Q: What does r2SCAN, with faces that a learned potential relaxed and DFT didn't give for monoclinic Hg13 Se2 (space group C2/m, No. 12)?
A: The E$_{form}$ of a 5 nm particle from MLFF-relaxed slabs not re-relaxed in DFT is 0.069 eV/atom.

Task: estimate the r2SCAN, with faces that a learned potential relaxed and DFT didn't result for rhombohedral B6 O12 W1 (space group R$\bar{3}$, No. 148).
Answer: E$_{form}$ of a 5 nm particle from MLFF-relaxed slabs not re-relaxed in DFT -2.390 eV/atom

Task: estimate the r2SCAN, with faces that a learned potential relaxed and DFT didn't result for orthorhombic Y$_2$TiO$_5$ (space group Pnma, No. 62).
Answer: E$_{form}$ of a 5 nm particle from MLFF-relaxed slabs not re-relaxed in DFT -3.606 eV/atom

Task: estimate the PBEsol, with faces that a learned potential relaxed and DFT didn't result for NaPd3P6 (space group C2/c).
Answer: E$_{form}$ of a 5 nm particle from MLFF-relaxed slabs not re-relaxed in DFT -0.324 eV/atom

Q: What does r2SCAN+rVV10, with faces that a learned potential relaxed and DFT didn't give for trigonal Ba6 Nb3 O18 Ru2 Tl1 (space group P$\bar{3}$m1, No. 164) (face: (0 0 1))?
A: The E$_{form}$ of a 5 nm particle from MLFF-relaxed slabs not re-relaxed in DFT is -2.633 eV/atom.

Q: What does r2SCAN+rVV10, with faces that a learned potential relaxed and DFT didn't give for tetragonal Ag2 As1 Cs1 Te2 Zn2 (space group P$\bar{4}$m2, No. 115) (face: (0 0 1))?
A: The E$_{form}$ of a 5 nm particle from MLFF-relaxed slabs not re-relaxed in DFT is -0.315 eV/atom.

Task: estimate the r2SCAN+U, with faces that a learned potential relaxed and DFT didn't result for cubic Cu3 Nb1 O4 (space group I23, No. 197).
Answer: E$_{form}$ of a 5 nm particle from MLFF-relaxed slabs not re-relaxed in DFT -1.477 eV/atom

Task: estimate the r2SCAN+rVV10, with faces that a learned potential relaxed and DFT didn't result for hexagonal Mo1 O6 W1 (space group P$\bar{6}$, No. 174).
Answer: E$_{form}$ of a 5 nm particle from MLFF-relaxed slabs not re-relaxed in DFT -2.063 eV/atom

Q: What does r2SCAN, with faces that a learned potential relaxed and DFT didn't give for hexagonal O7 Si4 Te1 (space group P$\bar{6}$2c, No. 190)?
A: The E$_{form}$ of a 5 nm particle from MLFF-relaxed slabs not re-relaxed in DFT is -2.437 eV/atom.

Q: What does r2SCAN, with faces that a learned potential relaxed and DFT didn't give for cubic O10 Pb3 Zr12 (space group Fm$\bar{3}$m, No. 225)?
A: The E$_{form}$ of a 5 nm particle from MLFF-relaxed slabs not re-relaxed in DFT is -2.109 eV/atom.

Q: What does r2SCAN, with faces that a learned potential relaxed and DFT didn't give for DyRe4Al8 (space group I4/mmm) (face: (0 0 1))?
A: The E$_{form}$ of a 5 nm particle from MLFF-relaxed slabs not re-relaxed in DFT is 0.018 eV/atom.

Task: estimate the r2SCAN+rVV10, with faces that a learned potential relaxed and DFT didn't result for tetragonal Cd1 In2 Te4 (space group P$\bar{4}$2m, No. 111).
Answer: E$_{form}$ of a 5 nm particle from MLFF-relaxed slabs not re-relaxed in DFT -0.325 eV/atom

Task: estimate the r2SCAN, with faces that a learned potential relaxed and DFT didn't result for tetragonal Ge1 P5 Si4 (space group P4$_2$/m, No. 84).
Answer: E$_{form}$ of a 5 nm particle from MLFF-relaxed slabs not re-relaxed in DFT 0.006 eV/atom

Q: What does BEEF-vdW, with faces that a learned potential relaxed and DFT didn't give for cubic K1 O3 P1 (space group P2$_1$3, No. 198)?
A: The E$_{form}$ of a 5 nm particle from MLFF-relaxed slabs not re-relaxed in DFT is -2.208 eV/atom.

Task: estimate the r2SCAN, with faces that a learned potential relaxed and DFT didn't result for monoclinic Li5 O12 Ru4 (space group P2/m, No. 10).
Answer: E$_{form}$ of a 5 nm particle from MLFF-relaxed slabs not re-relaxed in DFT -1.454 eV/atom

Task: estimate the PBEsol, with faces that a learned potential relaxed and DFT didn't result for Ba3NiNb2O9 (space group P63/mmc).
Answer: E$_{form}$ of a 5 nm particle from MLFF-relaxed slabs not re-relaxed in DFT -2.568 eV/atom

Task: estimate the r2SCAN+rVV10, with faces that a learned potential relaxed and DFT didn't result for rhombohedral Cu4 K1 Sn2 (space group R$\bar{3}$m, No. 166).
Answer: E$_{form}$ of a 5 nm particle from MLFF-relaxed slabs not re-relaxed in DFT 0.070 eV/atom

Q: What does r2SCAN, with faces that a learned potential relaxed and DFT didn't give for scheelite-type LuVO$_4$?
A: The E$_{form}$ of a 5 nm particle from MLFF-relaxed slabs not re-relaxed in DFT is -3.128 eV/atom.

Task: estimate the r2SCAN+rVV10, with faces that a learned potential relaxed and DFT didn't result for tetragonal Ba1 Cu2 O4 (space group P4/mnc, No. 128).
Answer: E$_{form}$ of a 5 nm particle from MLFF-relaxed slabs not re-relaxed in DFT -1.316 eV/atom

Q: What does r2SCAN+U+rVV10, with faces that a learned potential relaxed and DFT didn't give for rhombohedral Fe1 Ga1 O3 (space group R$\bar{3}$, No. 148)?
A: The E$_{form}$ of a 5 nm particle from MLFF-relaxed slabs not re-relaxed in DFT is -1.793 eV/atom.

Task: estimate the r2SCAN, with faces that a learned potential relaxed and DFT didn't result for hexagonal B2 Ca1 Na3 Pt6 (space group P6/mmm, No. 191) (face: (0 0 1)).
Answer: E$_{form}$ of a 5 nm particle from MLFF-relaxed slabs not re-relaxed in DFT -0.387 eV/atom

Q: What does r2SCAN, with faces that a learned potential relaxed and DFT didn't give for KBa3TaO6 (space group R-3c)?
A: The E$_{form}$ of a 5 nm particle from MLFF-relaxed slabs not re-relaxed in DFT is -2.814 eV/atom.

Q: What does r2SCAN, with faces that a learned potential relaxed and DFT didn't give for orthorhombic Pt1 V2 (space group Cmcm, No. 63) (face: (1 3 1))?
A: The E$_{form}$ of a 5 nm particle from MLFF-relaxed slabs not re-relaxed in DFT is -0.119 eV/atom.

Task: estimate the r2SCAN+rVV10, with faces that a learned potential relaxed and DFT didn't result for cubic Ag5 Al3 I2 Se6 (space group I$\bar{4}$3m, No. 217).
Answer: E$_{form}$ of a 5 nm particle from MLFF-relaxed slabs not re-relaxed in DFT -0.464 eV/atom

Q: What does r2SCAN+rVV10, with faces that a learned potential relaxed and DFT didn't give for Ba7Ti4O15 (space group I4/mmm)?
A: The E$_{form}$ of a 5 nm particle from MLFF-relaxed slabs not re-relaxed in DFT is -3.240 eV/atom.

Task: estimate the r2SCAN, with faces that a learned potential relaxed and DFT didn't result for η-MgZn$_2$ (face: (0 0 1)).
Answer: E$_{form}$ of a 5 nm particle from MLFF-relaxed slabs not re-relaxed in DFT -0.040 eV/atom

Q: What does r2SCAN+rVV10, with faces that a learned potential relaxed and DFT didn't give for tetragonal Cu1 Hg2 Ti2 (space group I4/mmm, No. 139)?
A: The E$_{form}$ of a 5 nm particle from MLFF-relaxed slabs not re-relaxed in DFT is 0.127 eV/atom.

Q: What does r2SCAN, with faces that a learned potential relaxed and DFT didn't give for monoclinic Ga6 In9 K2 O24 Tl1 (space group C2/m, No. 12)?
A: The E$_{form}$ of a 5 nm particle from MLFF-relaxed slabs not re-relaxed in DFT is -1.764 eV/atom.

Task: estimate the r2SCAN+rVV10, with faces that a learned potential relaxed and DFT didn't result for trigonal Cu1 Li1 Ru2 (space group P$\bar{3}$m1, No. 164).
Answer: E$_{form}$ of a 5 nm particle from MLFF-relaxed slabs not re-relaxed in DFT 0.290 eV/atom

Task: estimate the r2SCAN, with faces that a learned potential relaxed and DFT didn't result for LaSi (space group Cmcm).
Answer: E$_{form}$ of a 5 nm particle from MLFF-relaxed slabs not re-relaxed in DFT -0.571 eV/atom

Task: estimate the r2SCAN, with faces that a learned potential relaxed and DFT didn't result for tetragonal Al1 Co2 Nd2 (space group P4/mbm, No. 127) (face: (0 0 1)).
Answer: E$_{form}$ of a 5 nm particle from MLFF-relaxed slabs not re-relaxed in DFT 0.119 eV/atom

Q: What does r2SCAN, with faces that a learned potential relaxed and DFT didn't give for orthorhombic F8 In1 Li2 Rh1 (space group P2$_1$2$_1$2, No. 18)?
A: The E$_{form}$ of a 5 nm particle from MLFF-relaxed slabs not re-relaxed in DFT is -2.537 eV/atom.